tetragonal Al1 B1 P2 (P-4m2); r2SCAN+rVV10; heat of formation -0.34 eV atom⁻¹
tetragonal Co1 Ni2 Pd3 Si3 (I-4m2); PET-OMat-S (machine-learned potential); heat of formation -0.14 eV atom⁻¹